First-principles data

With SevenNet-0 (machine-learned potential), we obtain for monoclinic Ti3Ni3Al2 [Pm] (+1% biaxial strain in the (001) plane) a ΔE vs. the undeformed cell of 1.065 meV per atom and a mean biaxial stress (tension positive) of 1.224 GPa.